We ran HSE06-D3//r²SCAN+rVV10 on pyridine adsorbed on Ge(100)-(2×1), with one Cl on each dimer atom (non-dissociative adsorption, θ = 0.78 nm⁻²) (remark: not checked against measurements; a bond of the surface opens) and found that its adsorption energy, defined as E(adsorbate/surface) − E(surface) − E(free adsorbate) is -0.53 eV.
We ran transition-state theory on optB88-vdW//r²SCAN+rVV10 (no better than guessing on published processes) on the initial uptake of ZrCl4 with no inhibitor on clean TiN(100) vs. amorphous Si3N4 (4.3 NH2/nm², 4.3 NH/nm²) (precursor pressure at the surface 10 Pa) (remark: r2SCAN+rVV10 missed its lab check on sticking probabilities; first steps on ideal surfaces, not a film's selectivity; one patch of a glass that a learned potential made; the slab has a lower form; this approach missed its lab check on selectivity; uptake on Si3N4 may be too high; uptake on TiN(100) may be too high) and found that its base-10 logarithm of the TiN(100)-to-Si3N4 uptake rate ratio at 150 °C is 0.0, its base-10 logarithm of the TiN(100)-to-Si3N4 uptake rate ratio at 250 °C is 0.0 and its base-10 logarithm of the TiN(100)-to-Si3N4 uptake rate ratio at 350 °C is 0.0.
When H3PO4-assisted hydrolysis of the Si–N bond of SiH-NH at a corner of the Si4(NH)6 cage (silicon nitride cluster model, other corners H-terminated) in aqueous solution (3 added explicit waters, c(etchant) = 1 mol/L, along the associative path) is calculated with ωB97M-V/SMD//B3LYP-D4 (remark: this method missed its lab check; in ωB97M-V/SMD it lies below a neighboring minimum, so is no barrier from that side), the Gibbs energy of the Si–N cleavage/H-transfer transition state TS2 at 25 °C relative to the reactants at infinite separation is -15.0 kJ mol⁻¹.
When the process e⁻ + Ga(SH) → Ga⁻ + SH (DEA, gas phase) is calculated with B2GP-PLYP-D3(BJ)//ωB97X-D3(BJ) (remark: not checked against measurements; an atom's spin-orbit lowering may be too small), the thermochemical threshold at 0 K is 3.39 eV.